When Ga-site Si next to Ga-site Fe in wurtzite GaN (in its lowest form at each charge) is calculated with r²SCAN (remark: not checked against measurements), the lowest principal elastic dipole moment at charge 0 (positive sign: defect expands the lattice) is -4.9 eV, the intermediate eigenvalue of the elastic dipole tensor in charge state 0 (positive for lattice expansion) is -3.6 eV and the maximum eigenvalue of the elastic dipole tensor Pij for q = 0 (positive = expansive) is -1.7 eV.
We ran DD-r²SCAN on Hf on Al's site next to a vacancy of O in α-Al2O3 (R-3c) (in its lowest form at each charge) (remark: the supercell may bias an open shell's anisotropy; not checked against measurements) and found that its lowest principal elastic dipole moment at charge 0 (positive sign: defect expands the lattice) is 9.1 eV, its intermediate eigenvalue of the elastic dipole tensor in charge state 0 (positive for lattice expansion) is 12.7 eV and its maximum eigenvalue of the elastic dipole tensor Pij for q = 0 (positive = expansive) is 17.6 eV.
We ran DD-r²SCAN on Be on Si's site next to Be on Si's site in 4H-SiC (P63mc) (in its lowest form at each charge) (remark: not checked against measurements) and found that its lowest principal value of the force dipole tensor at defect charge q = -1, Fermi level at the top of the valence band (positive when it dilates the crystal) is -5.2 eV, its middle of the three eigenvalues of the elastic dipole P, charge state q = -1, Fermi level pinned at the VBM, P > 0 for expansion is -0.7 eV and its largest principal value of the elastic dipole tensor in charge state -1 with the Fermi level at the VBM (positive for lattice expansion) is 6.2 eV.